DFT results

Within HISS, an O vacancy near the interface in HfO2/SiO2/Si(001) (4.6 Å into the amorphous HfO2 from interface 3, the second interface of SiO2 with HfO2, at a site bonded to 3 Hf, Fermi level at the VBM of Si, against O2 molecules) (remark: one site in one model; not checked against measurements) is found to have a formation energy of the defect with charge q = +1 of 6.32 eV and a formation energy of the defect with charge q = 0 of 6.78 eV.